Computed values

rhombohedral Ti₂BO (R3̄m), (011̄8) slab; r2SCAN meta-GGA; surface energy 1.91 J/m2
monoclinic OsIrSiP₇ (P2₁), (121̄) slab; r2SCAN meta-GGA (remark: may be polar); surface energy 1.40 J/m2
monoclinic NaGdPd₁₄S₁₆ (C2), (121) slab; r2SCAN meta-GGA (remark: perhaps lowered by a distortion); surface energy 0.87 J/m2
hexagonal Sc₂Fe₃Al (P6₃/mmc), (213̄0) slab; r2SCAN meta-GGA; surface energy 2.00 J/m2
KBaScWO6 (P4/nmm), (210) surface; r2SCAN meta-GGA; surface energy 1.11 J/m2
rhombohedral MgScSi₂Te₆ (R3), (0001) slab; r2SCAN+rVV10; surface energy 0.17 J/m2
monoclinic Gd₂VO₂Se₂ (C2/m), (401̄) slab; r2SCAN meta-GGA; surface energy 0.71 J/m2
monoclinic CsWS₃ (C2/m), (111̄) slab; r2SCAN+rVV10; surface energy 0.23 J/m2
monoclinic Cs₁₂Ag₆Bi₅AuCl₃₆ (C2/m), (131̄) slab; r2SCAN meta-GGA; surface energy 0.17 J/m2
triclinic GdYGa₁₈B₄N₂₄ (P1), (112̄) slab; r2SCAN meta-GGA; surface energy 1.33 J/m2
trigonal ordered W₀.₅Mo₀.₅O₃ (P3), (112̄0) slab; r2SCAN meta-GGA; surface energy 0.70 J/m2
orthorhombic CaSc₃O₅ (Cmcm), (012) slab; r2SCAN meta-GGA; surface energy 1.32 J/m2